* amorphous In-Ga-Zn-O (In:Ga:Zn = 2:3:1), Zn atom (bonded to 4 O at 1.92 to 2.01 Å), defect-free, quenched sample 6: DFT (r2SCAN) (remark: such values missed their lab check; a learned potential made the glass) quadrupole coupling C_Q of ⁶⁷Zn -17.9 MHz, field-gradient asymmetry η 0.75
* amorphous In-Ga-Zn-O (In:Ga:Zn = 1:3:6), Zn atom (bonded to 5 O; 3.70 Å from the defect) at an O vacancy (charge +2; the missing O was bonded to 1 Ga and 2 Zn; nearest metals Zn at 2.3 Å, Zn at 2.4 Å, Ga at 2.5 Å, Zn at 2.9 Å and Ga at 3.0 Å): LAK on r²SCAN geometries (remark: such values missed their lab check; a learned potential made the glass) quadrupole coupling C_Q of ⁶⁷Zn 14.5 MHz
* amorphous Ga-Zn mixed oxide with a molar Ga-to-Zn ratio of 1:2, Zn atom (bonded to 4 O at 1.92 to 2.09 Å), defect-free, quenched sample 5: DFT (r2SCAN) (remark: such values missed their lab check; a learned potential made the glass) quadrupole coupling C_Q of ⁶⁷Zn 17.2 MHz, field-gradient asymmetry η 0.52
* amorphous In-Zn mixed oxide with a molar In-to-Zn ratio of 1:5, Zn atom (bonded to 4 O at 1.90 to 2.11 Å), defect-free, quenched sample 5: DFT (r2SCAN) (remark: such values missed their lab check; a learned potential made the glass) quadrupole coupling C_Q of ⁶⁷Zn 20.6 MHz, field-gradient asymmetry η 0.40